Calculations on MgZnTi2O6 (Cm) with rigid-ion Morse (force field) (remark: doubtful: it relaxed to a cell whose proportions differ from the given one's by over 8%; without LO-TO splitting) yield a maximum zone-center phonon frequency (no LO-TO splitting) of 815 1/cm.

With MACE-MPA-0+D3(BJ) (machine-learned potential), we obtain for ordered ScTa0.5Nb0.5O4 (I-4) (biaxial ε∥ = -1%, (001) plane) a V/N of 10.9 Å³ per atom.